DFT results

At the r2SCAN+rVV10 level, amorphous Hf0.91Zr0.09O1.797N0.135 (remark: a learned potential made the glass; this method failed its lab check; its conductivities tend to be low) shows an AF thermal conductivity at 100 K of 0.425 W/mK, an AF thermal conductivity at 150 K of 0.585 W/mK, an AF thermal conductivity at 200 K of 0.709 W/mK, an AF thermal conductivity at 250 K of 0.800 W/mK, an AF thermal conductivity at 400 K of 0.948 W/mK and an AF thermal conductivity at 500 K of 0.994 W/mK.
At the r2SCAN+rVV10 level, amorphous (SiO2)0.9(BaO)0.1 (remark: a learned potential made the glass; this method failed its lab check; its conductivities tend to be low) shows an AF thermal conductivity at 100 K of 0.428 W/mK, an AF thermal conductivity at 150 K of 0.590 W/mK, an AF thermal conductivity at 200 K of 0.704 W/mK, an AF thermal conductivity at 250 K of 0.787 W/mK, an AF thermal conductivity at 400 K of 0.936 W/mK and an AF thermal conductivity at 500 K of 0.991 W/mK.
According to r2SCAN+rVV10, amorphous (HfO2)0.636(Ta2O5)0.156(SiO2)0.208 (remark: a learned potential made the glass; this method failed its lab check; its conductivities tend to be low) has an AF thermal conductivity at 100 K of 0.344 W/mK, an AF thermal conductivity at 150 K of 0.464 W/mK, an AF thermal conductivity at 200 K of 0.554 W/mK, an AF thermal conductivity at 250 K of 0.622 W/mK, an AF thermal conductivity at 400 K of 0.740 W/mK and an AF thermal conductivity at 500 K of 0.780 W/mK.
At the r2SCAN+rVV10 level, amorphous Hf59Si41 oxynitride with 33% N (remark: a learned potential made the glass; this method failed its lab check; its conductivities tend to be low) shows an AF thermal conductivity at 600 K of 0.798 W/mK.
According to r2SCAN+rVV10, amorphous (SiO2)0.667(Ta2O5)0.333 (remark: a learned potential made the glass; this method failed its lab check; its conductivities tend to be low) has an AF thermal conductivity at 100 K of 0.335 W/mK, an AF thermal conductivity at 150 K of 0.442 W/mK, an AF thermal conductivity at 200 K of 0.516 W/mK, an AF thermal conductivity at 250 K of 0.570 W/mK, an AF thermal conductivity at 400 K of 0.672 W/mK and an AF thermal conductivity at 500 K of 0.710 W/mK.
At the r2SCAN+rVV10 level, amorphous Al89Si11 oxide (remark: a learned potential made the glass; this method failed its lab check; its conductivities tend to be low) shows an AF thermal conductivity at 100 K of 0.544 W/mK, an AF thermal conductivity at 150 K of 0.865 W/mK, an AF thermal conductivity at 200 K of 1.11 W/mK, an AF thermal conductivity at 250 K of 1.29 W/mK, an AF thermal conductivity at 400 K of 1.60 W/mK and an AF thermal conductivity at 500 K of 1.70 W/mK.
At the r2SCAN+rVV10 level, amorphous Ge50Te15S35 (at.%) (remark: a learned potential made the glass; this method failed its lab check; its conductivities tend to be low) shows an AF thermal conductivity at 600 K of 0.213 W/mK.
According to r2SCAN+rVV10, amorphous Ga22Ge25Te53 (at.%) (remark: a learned potential made the glass; this method failed its lab check; its conductivities tend to be low) has an AF thermal conductivity at 100 K of 0.151 W/mK, an AF thermal conductivity at 150 K of 0.158 W/mK, an AF thermal conductivity at 200 K of 0.162 W/mK, an AF thermal conductivity at 250 K of 0.163 W/mK, an AF thermal conductivity at 400 K of 0.165 W/mK and an AF thermal conductivity at 500 K of 0.165 W/mK.
According to r2SCAN+rVV10, amorphous In2O3–SnO2 (53.8 mol% In2O3, 46.2 mol% SnO2) (remark: a learned potential made the glass; this method failed its lab check; its conductivities tend to be low) has an AF thermal conductivity at 100 K of 0.419 W/mK, an AF thermal conductivity at 150 K of 0.551 W/mK, an AF thermal conductivity at 200 K of 0.643 W/mK, an AF thermal conductivity at 250 K of 0.705 W/mK, an AF thermal conductivity at 400 K of 0.801 W/mK and an AF thermal conductivity at 500 K of 0.829 W/mK.
At the r2SCAN+rVV10 level, amorphous Ge35As30S35 (remark: a learned potential made the glass; this method failed its lab check; its conductivities tend to be low) shows an AF thermal conductivity at 600 K of 0.231 W/mK.
At the r2SCAN+rVV10 level, amorphous Sn8Sb27Se65 (at.%) (remark: a learned potential made the glass; this method failed its lab check; its conductivities tend to be low) shows an AF thermal conductivity at 100 K of 0.154 W/mK, an AF thermal conductivity at 150 K of 0.165 W/mK, an AF thermal conductivity at 200 K of 0.169 W/mK, an AF thermal conductivity at 250 K of 0.171 W/mK, an AF thermal conductivity at 400 K of 0.174 W/mK and an AF thermal conductivity at 500 K of 0.174 W/mK.
According to r2SCAN+rVV10, amorphous (BaO)0.485(Al2O3)0.212(HfO2)0.303 (remark: a learned potential made the glass; this method failed its lab check; its conductivities tend to be low) has an AF thermal conductivity at 100 K of 0.307 W/mK, an AF thermal conductivity at 150 K of 0.397 W/mK, an AF thermal conductivity at 200 K of 0.460 W/mK, an AF thermal conductivity at 250 K of 0.504 W/mK, an AF thermal conductivity at 400 K of 0.576 W/mK and an AF thermal conductivity at 500 K of 0.599 W/mK.
According to r2SCAN+rVV10, amorphous (ZnO)0.472(MgO)0.287(HfO2)0.215(In2O3)0.026 (remark: a learned potential made the glass; this method failed its lab check; its conductivities tend to be low) has an AF thermal conductivity at 600 K of 0.903 W/mK.
At the r2SCAN+rVV10 level, amorphous Zn46Si30Ga24 oxide (remark: a learned potential made the glass; this method failed its lab check; its conductivities tend to be low) shows an AF thermal conductivity at 600 K of 0.786 W/mK.
According to r2SCAN+rVV10, amorphous Hf0.65Zr0.35O1.021N0.653 (remark: a learned potential made the glass; this method failed its lab check; its conductivities tend to be low) has an AF thermal conductivity at 100 K of 0.417 W/mK, an AF thermal conductivity at 150 K of 0.574 W/mK, an AF thermal conductivity at 200 K of 0.694 W/mK, an AF thermal conductivity at 250 K of 0.782 W/mK, an AF thermal conductivity at 400 K of 0.924 W/mK and an AF thermal conductivity at 500 K of 0.968 W/mK.
At the r2SCAN+rVV10 level, amorphous (TiO2)0.9(GeO2)0.1 (remark: a learned potential made the glass; this method failed its lab check; its conductivities tend to be low) shows an AF thermal conductivity at 100 K of 0.524 W/mK, an AF thermal conductivity at 150 K of 0.771 W/mK, an AF thermal conductivity at 200 K of 0.950 W/mK, an AF thermal conductivity at 250 K of 1.08 W/mK, an AF thermal conductivity at 400 K of 1.29 W/mK and an AF thermal conductivity at 500 K of 1.36 W/mK.
At the r2SCAN+rVV10 level, amorphous (SnO2)0.553(Ga2O3)0.147(ZnO)0.271(In2O3)0.029 (remark: a learned potential made the glass; this method failed its lab check; its conductivities tend to be low) shows an AF thermal conductivity at 100 K of 0.456 W/mK, an AF thermal conductivity at 150 K of 0.604 W/mK, an AF thermal conductivity at 200 K of 0.707 W/mK, an AF thermal conductivity at 250 K of 0.778 W/mK, an AF thermal conductivity at 400 K of 0.889 W/mK and an AF thermal conductivity at 500 K of 0.923 W/mK.
According to r2SCAN+rVV10, amorphous Si0.61Al0.39O1.182N0.415 (remark: a learned potential made the glass; this method failed its lab check; its conductivities tend to be low) has an AF thermal conductivity at 600 K of 1.45 W/mK.
According to r2SCAN+rVV10, amorphous (HfO2)0.6(SrO)0.33(TiO2)0.07 (remark: a learned potential made the glass; this method failed its lab check; its conductivities tend to be low) has an AF thermal conductivity at 600 K of 0.800 W/mK.
According to r2SCAN+rVV10, amorphous Zr21Si10Te69 oxide (remark: a learned potential made the glass; this method failed its lab check; its conductivities tend to be low) has an AF thermal conductivity at 100 K of 0.295 W/mK, an AF thermal conductivity at 150 K of 0.384 W/mK, an AF thermal conductivity at 200 K of 0.446 W/mK, an AF thermal conductivity at 250 K of 0.491 W/mK, an AF thermal conductivity at 400 K of 0.563 W/mK and an AF thermal conductivity at 500 K of 0.587 W/mK.
According to r2SCAN+rVV10, amorphous Si0.68Ca0.32O0.547N0.755 (remark: a learned potential made the glass; this method failed its lab check; its conductivities tend to be low) has an AF thermal conductivity at 100 K of 0.447 W/mK, an AF thermal conductivity at 150 K of 0.657 W/mK, an AF thermal conductivity at 200 K of 0.807 W/mK, an AF thermal conductivity at 250 K of 0.914 W/mK, an AF thermal conductivity at 400 K of 1.10 W/mK and an AF thermal conductivity at 500 K of 1.16 W/mK.
At the r2SCAN+rVV10 level, amorphous Ge50Se30Te20 (remark: a learned potential made the glass; this method failed its lab check; its conductivities tend to be low) shows an AF thermal conductivity at 600 K of 0.185 W/mK.
At the r2SCAN+rVV10 level, amorphous Ge26Te24Se50 (at.%) (remark: a learned potential made the glass; this method failed its lab check; its conductivities tend to be low) shows an AF thermal conductivity at 100 K of 0.121 W/mK, an AF thermal conductivity at 150 K of 0.128 W/mK, an AF thermal conductivity at 200 K of 0.131 W/mK, an AF thermal conductivity at 250 K of 0.132 W/mK, an AF thermal conductivity at 400 K of 0.134 W/mK and an AF thermal conductivity at 500 K of 0.134 W/mK.
At the r2SCAN+rVV10 level, amorphous In11Sn7Se82 (at.%) (remark: a learned potential made the glass; this method failed its lab check; its conductivities tend to be low) shows an AF thermal conductivity at 100 K of 0.131 W/mK, an AF thermal conductivity at 150 K of 0.137 W/mK, an AF thermal conductivity at 200 K of 0.140 W/mK, an AF thermal conductivity at 250 K of 0.141 W/mK, an AF thermal conductivity at 400 K of 0.142 W/mK and an AF thermal conductivity at 500 K of 0.143 W/mK.